{"compound": "CdZnO2", "space_group": "P-4m2", "system": "neutral vacant Zn site, 32-atom cell, from the pure elements", "method": "revPBE+D3(BJ)", "remark": "doubtful: it includes the strain energy of another functional's geometry", "formation energy E_f [eV]": 5.6}
{"compound": "rutile TiO2", "system": "neutral vacant Ti site, 24-atom cell, O-rich", "method": "DFT (r2SCAN)", "remark": "doubtful: it includes the strain energy of another functional's geometry", "formation energy E_f [eV]": 5.9}
{"compound": "B1 TlCl", "system": "neutral vacant Cl site, 32-atom cell, Tl-rich", "method": "optB88-vdW", "remark": "doubtful: it includes the strain energy of another functional's geometry", "formation energy E_f [eV]": 1.2}
{"compound": "Ir2PtNiSi4", "space_group": "Pm", "system": "neutral Ir-on-Pt antisite, 32-atom cell, from the pure elements", "method": "PET-OMat-S (machine-learned potential)", "formation energy E_f [eV]": 0.0}
{"compound": "ThSbSe", "space_group": "P4/nmm", "system": "neutral Sb vacancy, 24-atom cell, from the pure elements", "method": "DFT (PBEsol)", "remark": "doubtful", "formation energy E_f [eV]": 1.0}
{"compound": "Co2NiSi6", "space_group": "C2/m", "system": "neutral vacant Co site, 36-atom cell, from the pure elements", "method": "DFT (r2SCAN)", "formation energy E_f [eV]": 2.6}
{"compound": "WMoS2Se2", "space_group": "P3m1", "system": "neutral vacant S site (site 2 of 4), 36-atom cell, from the pure elements", "method": "PET-OMat-S+D3(BJ) (machine-learned potential)", "formation energy E_f [eV]": 3.4}
{"compound": "MgZn5O6", "space_group": "R3", "system": "neutral vacant Zn site (site 3 of 3), 24-atom cell, from the pure elements", "method": "SevenNet-l3i5 (machine-learned potential)", "formation energy E_f [eV]": 5.3}
{"compound": "In5AlSb6", "space_group": "Pm", "system": "neutral vacant Sb site (site 3 of 6), 24-atom cell, from the pure elements", "method": "DFT (LDA)", "remark": "doubtful", "formation energy E_f [eV]": 2.3}
{"compound": "InGaAl2O6", "space_group": "R3", "system": "neutral Al vacancy (site 1 of 2), 40-atom cell, from the pure elements", "method": "PBE+D3(BJ)", "remark": "doubtful: it includes the strain energy of another functional's geometry", "formation energy E_f [eV]": 12.1}
{"compound": "Al6PAs5", "space_group": "P3m1", "system": "neutral vacant As site (site 1 of 5), 36-atom cell, from the pure elements", "method": "PBEsol+D3(BJ)", "remark": "doubtful: it includes the strain energy of another functional's geometry", "formation energy E_f [eV]": 3.9}
{"compound": "In2GaAlO6", "space_group": "P-6m2", "system": "neutral vacant O site (next to 1 Ga and 3 In), 30-atom cell, from the pure elements", "method": "DFT (PBEsol)", "formation energy E_f [eV]": 4.5}